First-principles data

Calculations on a substitutional silver dopant (AgW) (14-fold site) in beta-W (x_Ag = 12.5%) with LAK yield a density of states within about 0.4 eV of the Fermi energy of 0.596 states/eV per atom.

Calculations on a nickel-on-platinum substitution (NiPt) in La3Pt2Zn4 [C2/m] (1-in-6 replacement) with HSE06 yield a density of states within about 0.4 eV of the Fermi energy of 0.614 states/eV per atom.

With WC, we obtain for BiCdHf [Fmmm] a density of states within about 0.4 eV of the Fermi energy of 0.501 states/eV per atom.

Calculations on a mercury-on-aluminum substitution (HgAl) in AlCuRh2 [P4/mmm] (1-in-8 replacement) with HSE06 yield a density of states within about 0.4 eV of the Fermi energy of 0.598 states/eV per atom.